Compound  Space group  Case  Theory  Remark  Smallest-magnitude principal value of the ¹⁷O hyperfine tensor [MHz]  ¹⁷O principal hyperfine coupling constant (middle by magnitude) [MHz]  Principal component of A(¹⁷O) with the largest absolute value [MHz]  Core contribution to the ¹⁷O Fermi contact term [MHz]
monoclinic hafnium(IV) oxide  -  V_O–La_Hf complex, charge +2, spin 1/2, on the O site with 3 Hf at a mean 2.08 Å, about C1 symmetry, nucleus: O with 2 Hf at 1.98 to 2.17 Å and 1 La at 2.40 Å, 2.39 Å from the atom with the most spin  HSE06 hybrid DFT  -  -1.02  -1.71  -118  33.3
α-quartz silicon(IV) oxide  P3_221, #154  V_O–Zr_Si complex, charge +1, spin 1/2, about C1 symmetry, nucleus: O with 2 Si at 1.59 to 1.65 Å, 1.59 Å from the atom with the most spin  HSE06 hybrid DFT  this charge is never the stable one  -49.2  -49.9  -86.3  8.96
sapphire (aluminum(III) oxide)  -  V_O–Si_Al complex, charge -2, spin 1/2, about C1 symmetry, nucleus: O with 3 Al at 1.78 to 1.85 Å, 2.37 Å from the atom with the most spin  HSE06 hybrid DFT  -  -71.4  -71.5  -104  7.53